{"formula": "amorphous gallium zinc oxide with an atomic Ga:Zn ratio of 5:1", "case": "O atom (bonded to 3 Ga; 2.71 Å from the defect) at an O vacancy holding two H (charge +2; as one H on metal and a hydroxyl; the missing O was bonded to 2 Ga and 1 Zn; nearest metals Ga at 1.8 Å, Ga at 2.1 Å, Zn at 2.5 Å, Ga at 2.9 Å and Ga at 3.1 Å)", "xc": "LAK on r²SCAN geometries", "remark": "such values missed their lab check; a learned potential made the glass", "quadrupole coupling C_Q of ¹⁷O [MHz]": 5.44}
{"formula": "amorphous gallium zinc oxide with an atomic Ga:Zn ratio of 1:1", "case": "O atom (bonded to 2 Ga and 1 Zn; 2.42 Å from the defect) at interstitial H (charge -1; as H on metal; nearest metals Zn at 1.6 Å, Ga at 2.1 Å, Ga at 2.4 Å, Zn at 3.0 Å and Zn at 3.1 Å)", "xc": "r2SCAN", "remark": "such values missed their lab check; a learned potential made the glass; usually not the lowest form at this charge", "quadrupole coupling C_Q of ¹⁷O [MHz]": -4.48, "field-gradient asymmetry η": 0.82}
{"formula": "amorphous 2:3:1 indium-gallium-zinc oxide", "case": "O atom (bonded to 1 In and 2 Ga; 3.50 Å from the defect) at an O vacancy holding one H (charge +1; as H on metal; the missing O was bonded to 2 Ga and 1 Zn; nearest metals Ga at 1.7 Å, Ga at 1.7 Å, Zn at 2.6 Å, Ga at 3.5 Å and Zn at 3.5 Å)", "xc": "r2SCAN", "remark": "such values missed their lab check; a learned potential made the glass; includes a lasting rearrangement of the glass", "quadrupole coupling C_Q of ¹⁷O [MHz]": -3.71, "field-gradient asymmetry η": 0.79}
{"formula": "amorphous 5:1:3 indium-gallium-zinc oxide", "case": "O atom (bonded to 1 Ga and 3 Zn at 1.87 to 2.11 Å), defect-free, melt-quenched sample 5", "xc": "LAK on r²SCAN geometries", "remark": "such values missed their lab check; a learned potential made the glass; the sign means little, as η is near 1", "quadrupole coupling C_Q of ¹⁷O [MHz]": -2.68}
{"formula": "amorphous indium gallium oxide with an atomic In:Ga ratio of 1:1", "case": "O atom (bonded to 3 Ga; 2.76 Å from the defect) at interstitial H (charge -1; as H on metal; nearest metals In at 1.8 Å, In at 2.1 Å, Ga at 2.7 Å, In at 3.2 Å and Ga at 3.4 Å)", "xc": "r2SCAN", "remark": "such values missed their lab check; a learned potential made the glass; usually not the lowest form at this charge; includes a lasting rearrangement of the glass", "quadrupole coupling C_Q of ¹⁷O [MHz]": 6.00, "field-gradient asymmetry η": 0.38}
{"formula": "amorphous indium zinc oxide with an atomic In:Zn ratio of 1:5", "case": "O atom (bonded to 4 Zn; 2.96 Å from the defect) at an O vacancy with one H 3.5 Å away (charge -1; as H on metal; the missing O was bonded to 1 In and 3 Zn; the metals nearest to the vacant site are In at 1.6 Å, Zn at 1.9 Å, Zn at 2.6 Å, Zn at 2.6 Å and Zn at 3.0 Å)", "xc": "r2SCAN", "remark": "such values missed their lab check; a learned potential made the glass; metals trap two of the electrons, and in HSE06 such forms are almost never as stable as charge +1; includes a lasting rearrangement of the glass", "quadrupole coupling C_Q of ¹⁷O [MHz]": 1.33, "field-gradient asymmetry η": 0.57}
{"formula": "amorphous 1:1:2 indium-gallium-zinc oxide", "case": "O atom (bonded to 3 In and 1 Ga at 1.92 to 2.20 Å), defect-free, melt-quenched sample 7", "xc": "r²SCAN with semicore states", "remark": "such values missed their lab check; a learned potential made the glass", "quadrupole coupling C_Q of ¹⁷O [MHz]": -2.51}
{"formula": "amorphous 1:4:1 indium-gallium-zinc oxide", "case": "O atom (bonded to 2 Ga; to 3 Ga without the defect; 2.62 Å from the defect) at an O vacancy holding two H (charge +2; as one H on metal and a hydroxyl; the missing O was bonded to 2 Ga and 1 Zn; nearest metals Ga at 1.8 Å, Ga at 1.9 Å, Zn at 2.6 Å, Ga at 2.9 Å and Ga at 3.7 Å)", "xc": "r2SCAN", "remark": "such values missed their lab check; a learned potential made the glass", "quadrupole coupling C_Q of ¹⁷O [MHz]": 5.46, "field-gradient asymmetry η": 0.73}
{"formula": "amorphous 4:2:3 indium-gallium-zinc oxide", "case": "O atom (bonded to 3 In and 1 Zn; 3.48 Å from the defect) at an O vacancy (charge 0; the missing O was bonded to 2 In and 2 Zn; nearest metals Zn at 1.8 Å, In at 1.9 Å, Zn at 2.1 Å, In at 2.4 Å and Ga at 3.4 Å)", "xc": "HSE06 on r²SCAN geometries", "remark": "such values missed their lab check; a learned potential made the glass; the sign means little, as η is near 1", "quadrupole coupling C_Q of ¹⁷O [MHz]": 2.49}
{"formula": "amorphous In-Ga-Zn oxide (In:Ga:Zn = 2:1:3)", "case": "O atom (bonded to 2 In, 1 Ga and 1 Zn; 3.66 Å from the defect) at interstitial H (charge -1; as H on metal; nearest metals Zn at 1.7 Å, Zn at 1.9 Å, Zn at 2.5 Å, Zn at 2.8 Å and Zn at 3.1 Å)", "xc": "HSE06 on r²SCAN geometries", "remark": "such values missed their lab check; a learned potential made the glass; usually not the lowest form at this charge; includes a lasting rearrangement of the glass", "quadrupole coupling C_Q of ¹⁷O [MHz]": -1.69}
{"formula": "amorphous indium zinc oxide with an atomic In:Zn ratio of 5:1", "case": "O atom (bonded to 3 In and 1 Zn; to 4 In without the defect; 3.76 Å from the defect) at interstitial H (charge -1; as a hydroxyl; nearest metals Zn at 2.4 Å, In at 2.6 Å, In at 2.6 Å, In at 2.7 Å and In at 2.9 Å)", "xc": "r2SCAN", "remark": "such values missed their lab check; a learned potential made the glass; metals trap two of the electrons, and in HSE06 such forms are almost never as stable as charge +1; includes a lasting rearrangement of the glass", "quadrupole coupling C_Q of ¹⁷O [MHz]": -3.62, "field-gradient asymmetry η": 0.71}
{"formula": "amorphous 3:1:1 indium-gallium-zinc oxide", "case": "O atom (bonded to 2 In and 2 Zn; to 2 In, 1 Ga and 2 Zn without the defect; 2.84 Å from the defect) at an O vacancy holding one H (charge +1; as H on metal; the missing O was bonded to 2 In and 2 Zn; nearest metals Zn at 1.7 Å, Zn at 1.8 Å, In at 2.5 Å, In at 2.7 Å and Zn at 3.6 Å)", "xc": "LAK on r²SCAN geometries", "remark": "such values missed their lab check; a learned potential made the glass", "quadrupole coupling C_Q of ¹⁷O [MHz]": -1.57}
{"formula": "amorphous In-Ga-Zn oxide (In:Ga:Zn = 5:1:6)", "case": "O atom (bonded to 3 In and 1 Zn; 3.19 Å from the defect) at an O vacancy holding two H (charge 0; as two H on metals; the missing O was bonded to 4 Zn; nearest metals Zn at 1.9 Å, Zn at 1.9 Å, Zn at 1.9 Å, Zn at 2.2 Å and Ga at 3.5 Å)", "xc": "LAK on r²SCAN geometries", "remark": "such values missed their lab check; a learned potential made the glass; the sign means little, as η is near 1", "quadrupole coupling C_Q of ¹⁷O [MHz]": 1.78}
{"formula": "amorphous gallium zinc oxide with an atomic Ga:Zn ratio of 2:1", "case": "O atom (bonded to 3 Ga; 2.97 Å from the defect) at an O vacancy (charge +2; the missing O was bonded to 2 Ga and 1 Zn; nearest metals Ga at 1.8 Å, Zn at 2.3 Å, Ga at 2.4 Å, Ga at 3.1 Å and Ga at 3.1 Å)", "xc": "HSE06 on r²SCAN geometries", "remark": "such values missed their lab check; a learned potential made the glass", "quadrupole coupling C_Q of ¹⁷O [MHz]": 5.81}
{"formula": "amorphous indium gallium oxide with an atomic In:Ga ratio of 1:5", "case": "O atom (bonded to 3 Ga at 1.86 to 1.91 Å), defect-free, melt-quenched sample 5", "xc": "LAK on r²SCAN geometries", "remark": "such values missed their lab check; a learned potential made the glass", "quadrupole coupling C_Q of ¹⁷O [MHz]": 5.22}
{"formula": "amorphous 3:2:1 indium-gallium-zinc oxide", "case": "O atom (bonded to 4 In at 2.09 to 2.25 Å), defect-free, melt-quenched sample 6", "xc": "LAK on r²SCAN geometries", "remark": "such values missed their lab check; a learned potential made the glass", "quadrupole coupling C_Q of ¹⁷O [MHz]": -1.56}
{"formula": "amorphous indium gallium oxide with an atomic In:Ga ratio of 2:1", "case": "O atom (bonded to 4 In; 3.61 Å from the defect) at an O vacancy holding one H (charge -1; as H on metal; the missing O was bonded to 1 In and 2 Ga; nearest metals In at 1.5 Å, Ga at 2.1 Å, Ga at 2.1 Å, In at 3.2 Å and Ga at 3.4 Å)", "xc": "LAK on r²SCAN geometries", "remark": "such values missed their lab check; a learned potential made the glass; the structure isn't a minimum in HSE06; it may ionize in a larger cell; metals trap two of the electrons, and in HSE06 such forms are almost never as stable as charge +1", "quadrupole coupling C_Q of ¹⁷O [MHz]": 1.33}
{"formula": "amorphous Ga-Zn oxide (Ga:Zn = 1:5)", "case": "O atom (bonded to 4 Zn; 2.95 Å from the defect) at an O vacancy holding two H (charge +2; as one H on metal and a hydroxyl; the missing O was bonded to 4 Zn; nearest metals Zn at 1.9 Å, Zn at 2.0 Å, Zn at 2.4 Å, Zn at 2.7 Å and Zn at 3.5 Å)", "xc": "HSE06 on r²SCAN geometries", "remark": "such values missed their lab check; a learned potential made the glass; the sign means little, as η is near 1", "quadrupole coupling C_Q of ¹⁷O [MHz]": -1.73}
{"formula": "amorphous gallium zinc oxide with an atomic Ga:Zn ratio of 1:2", "case": "O atom (bonded to 1 Ga and 2 Zn; 3.51 Å from the defect) at an O vacancy holding one H (charge -1; as H on metal; the missing O was bonded to 1 Ga and 2 Zn; nearest metals Zn at 1.4 Å, Ga at 1.6 Å, Zn at 2.3 Å, Zn at 3.2 Å and Zn at 3.3 Å)", "xc": "r2SCAN", "remark": "such values missed their lab check; a learned potential made the glass; metals trap two of the electrons, and in HSE06 such forms are almost never as stable as charge +1", "quadrupole coupling C_Q of ¹⁷O [MHz]": 3.53, "field-gradient asymmetry η": 0.88}
{"formula": "amorphous indium gallium oxide with an atomic In:Ga ratio of 3:1", "case": "O atom (bonded to 2 In and 1 Ga; to 3 In and 1 Ga without the defect; 2.55 Å from the defect) at interstitial H (charge -1; as H on metal; nearest metals In at 1.8 Å, In at 2.0 Å, Ga at 2.9 Å, In at 3.1 Å and In at 3.3 Å)", "xc": "r2SCAN", "remark": "such values missed their lab check; a learned potential made the glass; usually not the lowest form at this charge", "quadrupole coupling C_Q of ¹⁷O [MHz]": -2.93, "field-gradient asymmetry η": 0.55}
{"formula": "amorphous indium zinc oxide with an atomic In:Zn ratio of 1:1", "case": "O atom (bonded to 3 In and 1 Zn; 3.45 Å from the defect) at an O vacancy (charge +2; the missing O was bonded to 2 In and 2 Zn; nearest metals In at 2.2 Å, Zn at 2.3 Å, Zn at 2.5 Å, In at 2.7 Å and Zn at 2.9 Å)", "xc": "r2SCAN", "remark": "such values missed their lab check; a learned potential made the glass; includes a lasting rearrangement of the glass", "quadrupole coupling C_Q of ¹⁷O [MHz]": -0.97, "field-gradient asymmetry η": 0.59}
{"formula": "reduced-density amorphous InGaZnO₄ (ρ = 4.75 g cm⁻³)", "case": "O atom (bonded to 1 In and 2 Zn; 3.54 Å from the defect) at an O vacancy with one H 3.0 Å away (charge -1; as H on metal; the missing O was bonded to 2 In and 1 Zn; the metals nearest to the vacant site are In at 1.4 Å, In at 2.4 Å, Zn at 2.6 Å, Ga at 3.1 Å and In at 3.7 Å)", "xc": "LAK on r²SCAN geometries", "remark": "such values missed their lab check; a learned potential made the glass; metals trap two of the electrons, and in HSE06 such forms are almost never as stable as charge +1", "quadrupole coupling C_Q of ¹⁷O [MHz]": -4.24}
{"formula": "amorphous indium zinc oxide with an atomic In:Zn ratio of 1:2", "case": "O atom (bonded to 4 Zn at 1.90 to 2.00 Å), defect-free, melt-quenched sample 7", "xc": "LAK on r²SCAN geometries", "remark": "such values missed their lab check; a learned potential made the glass; the sign means little, as η is near 1", "quadrupole coupling C_Q of ¹⁷O [MHz]": -1.37}
{"formula": "amorphous indium gallium oxide with an atomic In:Ga ratio of 1:2", "case": "O atom (bonded to 1 In and 3 Ga at 1.86 to 2.32 Å), defect-free, melt-quenched sample 6", "xc": "r²SCAN with semicore states", "remark": "such values missed their lab check; a learned potential made the glass", "quadrupole coupling C_Q of ¹⁷O [MHz]": -4.46}
{"formula": "amorphous 1:2:1 indium-gallium-zinc oxide", "case": "O atom (bonded to 3 Ga; 3.68 Å from the defect) at interstitial H (charge +1; as a hydroxyl; nearest metals Ga at 2.3 Å, In at 2.6 Å, Ga at 2.8 Å, Ga at 2.8 Å and Ga at 2.9 Å)", "xc": "r2SCAN", "remark": "such values missed their lab check; a learned potential made the glass", "quadrupole coupling C_Q of ¹⁷O [MHz]": 6.41, "field-gradient asymmetry η": 0.07}
{"formula": "amorphous indium zinc oxide with an atomic In:Zn ratio of 1:3", "case": "O atom (bonded to 4 Zn at 1.98 to 2.11 Å), defect-free, melt-quenched sample 5", "xc": "LAK on r²SCAN geometries", "remark": "such values missed their lab check; a learned potential made the glass", "quadrupole coupling C_Q of ¹⁷O [MHz]": -2.18}
{"formula": "amorphous 2:1:1 indium-gallium-zinc oxide", "case": "O atom (bonded to 2 In and 1 Ga; 3.47 Å from the defect) at an O vacancy holding two H (charge 0; as two H on metals; the missing O was bonded to 3 In; nearest metals In at 1.9 Å, In at 2.1 Å, In at 2.3 Å, In at 3.1 Å and Ga at 3.4 Å)", "xc": "HSE06 on r²SCAN geometries", "remark": "such values missed their lab check; a learned potential made the glass", "quadrupole coupling C_Q of ¹⁷O [MHz]": 5.27}
{"formula": "amorphous indium zinc oxide with an atomic In:Zn ratio of 2:1", "case": "O atom (bonded to 4 Zn; 2.84 Å from the defect) at an O vacancy holding one H (charge +1; as H on metal; the missing O was bonded to 3 In and 1 Zn; nearest metals In at 2.0 Å, Zn at 2.2 Å, In at 2.2 Å, In at 2.7 Å and Zn at 3.3 Å)", "xc": "LAK on r²SCAN geometries", "remark": "such values missed their lab check; a learned potential made the glass", "quadrupole coupling C_Q of ¹⁷O [MHz]": 2.30}
{"formula": "amorphous 1:3:6 indium-gallium-zinc oxide", "case": "O atom (bonded to 1 In and 3 Zn; 2.84 Å from the defect) at an O vacancy (charge +2; the missing O was bonded to 1 In and 3 Zn; nearest metals Zn at 2.0 Å, Zn at 2.0 Å, In at 2.4 Å, Zn at 2.5 Å and Zn at 2.9 Å)", "xc": "HSE06 on r²SCAN geometries", "remark": "such values missed their lab check; a learned potential made the glass", "quadrupole coupling C_Q of ¹⁷O [MHz]": -3.33}
{"formula": "amorphous 10:1:1 indium-gallium-zinc oxide", "case": "O atom (bonded to 4 In at 2.09 to 2.27 Å), defect-free, melt-quenched sample 7", "xc": "r²SCAN with semicore states", "remark": "such values missed their lab check; a learned potential made the glass", "quadrupole coupling C_Q of ¹⁷O [MHz]": 2.57}
{"formula": "In₂O₃ in the amorphous state", "case": "O atom (bonded to 3 In; 2.72 Å from the defect) at an O vacancy holding two H (charge 0; as two H on metals; the missing O was bonded to 4 In; nearest metals In at 2.0 Å, In at 2.2 Å, In at 2.3 Å, In at 2.4 Å and In at 3.3 Å)", "xc": "HSE06 on r²SCAN geometries", "remark": "such values missed their lab check; a learned potential made the glass", "quadrupole coupling C_Q of ¹⁷O [MHz]": 5.70}
{"formula": "Ga₂O₃ in the amorphous state", "case": "O atom (bonded to 3 Ga; 1.76 Å from the defect) at an O vacancy (charge +2; the missing O was bonded to 3 Ga; nearest metals Ga at 1.8 Å, Ga at 2.5 Å, Ga at 2.5 Å, Ga at 2.5 Å and Ga at 3.1 Å)", "xc": "HSE06 on r²SCAN geometries", "remark": "such values missed their lab check; a learned potential made the glass; includes a lasting rearrangement of the glass", "quadrupole coupling C_Q of ¹⁷O [MHz]": 6.37}